LAK on r2SCAN geometries gives an O atom (bonded to 2 In and 2 Zn at 1.94 to 2.20 Å) in a-InGaZnO₄ model prepared by cooling at 270 K/ps (non-defective cell, melt-quench realization 4) (remark: such values missed their lab check; a learned potential made the glass; the sign means little, as η is near 1) an electric quadrupole coupling constant C_Q of the O-17 nucleus of 2.44 MHz.